compound	symmetry	case	functional	remark	result	experiment
Sb4GaNAs4	I-4	on the lattice of In4GaNAs4	HSE06	-	computed band gap 0.0 eV	-
cubic AlCu2Ru	F-43m	-	TM	-	formation energy -0.1 eV per atom	-
orthorhombic Mo2P4TaTi	Pmm2	-	mBEEF	-	volume 15 Å³ per atom	-
tetragonal CaCo2Si2	I4/mmm	in the CaAg2Si2 lattice	rSCAN	-	density of states within about 0.2 eV of the Fermi level 0.507 states/eV per atom; spin polarisation near the Fermi level -0.72 %; largest spin moment on one atom 0.860 μB	-
orthorhombic AlGaZn4	Pmmm	-	PET-OMat-S (machine-learned potential)	-	formation energy 0.0 eV per atom	-
YPd2Ge2	I4/mmm	+0.5% uniaxial strain along [100]	PET-OMat-S (machine-learned potential)	-	volume 19 Å³ per atom	-
tetragonal Nb2WZr	P4/mmm	-	HSE06	-	density of states within about 0.2 eV of the Fermi level 1.051 states/eV per atom; mean Fermi velocity 4.766 10⁵ m/s	-
rhombohedral HgSSeZn	R3m	-	r2SCANh	-	computed smallest direct gap 0.684 eV	-
orthorhombic AlLuMgO4	Imma	-	r2SCAN+D3(BJ)	-	static dielectric constant 12	-
trigonal Al2As2GaP	P3m1	at a pressure of 1 GPa	PET-OMAD-S (machine-learned potential)	-	volume 22 Å³ per atom	-
cubic lithium hexafluoroniobate	Fm-3m	-	r2SCAN	doubtful	hole mass (harmonic mean over directions) 3.616 m_e	-
orthorhombic AgAl4RhY2	Amm2	-	r2SCAN	-	volume 19 Å³ per atom	-
Au3Zn	P-6m2	-	PBEsol	-	bulk modulus 156 GPa	-
hexagonal InSiTi6	P-6m2	-	r2SCAN	-	volume 17 Å³ per atom	-
rhombohedral As4BGa2In	R3m	-	PET-MAD-S 1.6 (machine-learned potential)	-	lowest optical phonon at the zone centre (negative if imaginary) 43.41 cm⁻¹	-
rhombohedral HgSeTe3Zn3	R3m	at a pressure of 2 GPa	Stillinger-Weber (force field)	-	volume 27 Å³ per atom	-
orthorhombic tantalum carbide	Cmcm	-	r2SCAN	-	density 13.04 g/cm³; mean distance to the nearest neighbour 2.183 Å; lattice constant a 3.115 Å; lattice constant b 10.27 Å; lattice constant c 3.071 Å; mean distance from the C site to its 2 nearest neighbours 2.185 Å	TaC (cubic, Fm-3m): density 14.65 g/cm³ (single crystal, 298 K)
rhombohedral O12Ti6W	R-3	-	MS1	-	magnetic moment 0.3 μB per atom	-
tetragonal AlIn4P5	I-4m2	-	PBEsol	-	formation energy -0.3 eV per atom	-
tetragonal CCaNi	P4_2/mmc	-	PBEsol+DMFT	-	largest lasting moment of a d shell in the paramagnet 0.069 μB; largest instantaneous moment of a d shell 1.042 μB; mass enhancement of the quasiparticles 1.161	-
monoclinic CNTaTi3	Cm	-	PBEsol	-	lowest optical phonon at the zone centre (negative if imaginary) 167.3 cm⁻¹	-
rhombohedral AlGa4N2P3	R3m	-	PBEsol	-	density of states within about 0.2 eV of the Fermi level 0.068 states/eV per atom	-
monoclinic AlInS3	C2/m	-	r2SCAN+D3(BJ)	-	volume 23 Å³ per atom	-
Ca3MoO6	R3	-	HSE06	-	computed smallest direct gap 4.170 eV	-